Computed values

Compound	Space group	Functional	Result
HfNbRu2	Pmma	r2SCAN meta-GGA	Fermi-level density of states 0.71 per eV per atom
Ca3Mg5Ag	P-62m	r2SCAN meta-GGA	n(Ag 4d) per atom summed over filled states 9.9; E$_F$-referenced center of mass of the occupied Ag 4d partial DOS -5.22 eV